Computed values

HfOs2 (P63/mmc); PBE; average DOS within approximately ±0.4 eV of the Fermi level 0.894 states/eV per atom
L11 CuPt, neutral Pt vacancy defect, calculated in a cell of 32 atoms; r2SCAN; avg. 1NN radial relaxation around the defect (+ outward, − inward) -0.052 Å; maximum atomic displacement in the host lattice 0.060 Å
(1 0 0)-oriented Cu2Sb-type manganese aluminum germanide surface, 9.6 Å slab; PBEsol; magnetic moment per atom 0.75 μB/atom
(1 0 0)-oriented CoNiSi4 surface (P4/nmm), 3.8 Å slab; PBE (remark: doubtful: it includes the strain energy of another functional's geometry); surface energy γ 1.43 J m-2
Mg6SeTe5 (P3m1); MACE-MPA-0 (machine-learned potential); arithmetic mean of the Voigt and Reuss shear moduli 12.39 GPa; Hill-averaged Young's modulus 33.37 GPa; elastic stiffness coefficient c11 53.54 GPa; elastic stiffness coefficient c12 29.69 GPa; elastic stiffness coefficient c13 24.26 GPa; elastic stiffness coefficient c33 62.45 GPa
Cu2O (cuprous oxide) (Pn-3m); LDA; heat of formation -0.50 eV atom⁻¹; vs experimental value: formation enthalpy -168.6 kJ/mol (cuprite, 298 K)
CoNi2RuSi8 (P2/m), Al incorporated on the Ni sublattice (site 2 of 2), 1-in-4 replacement; PBE; unit-cell edge length a 6.811 Å; lattice constant b 3.929 Å; lattice constant c 6.712 Å; average bond length at the dopant site (8 nearest neighbors) 2.536 Å; ΔV/V (per-atom volumes) 3.815 %
Al4CuRu (R-3m); PBE; unit-cell edge length a 4.121 Å; lattice constant c 20.46 Å; theoretical density 4.511 g cm⁻³; nearest-neighbor distance averaged over all atoms 2.525 Å; shortest interatomic distance d_min 2.519 Å
(1 1 0)-oriented HfSi4Ti surface (F222), 6.4 Å slab; RPBE; average DOS within approximately ±0.2 eV of the Fermi level 0.430 states/eV per atom
HfS4Ti (C2/c), 2D slab, layer count 1; r2SCAN+D3(BJ); nearest-neighbor distance averaged over all atoms 2.453 Å; height difference Δz between the highest and lowest atoms 2.870 Å; unit-cell edge length a 6.096 Å; lattice constant b 7.060 Å
Ga2Al3As4Sb (R3m), (11-20) surface, 8.3 Å film; PBE; nearest-neighbor distance averaged over all atoms 2.492 Å; vertical distance between the film's topmost and bottommost nuclei 7.354 Å; shortest interatomic distance d_min 2.458 Å
YAs (yttrium arsenide), (001) slab, film thickness ~12 Å; PBE; average DOS within approximately ±0.2 eV of the Fermi level 0.090 states/eV per atom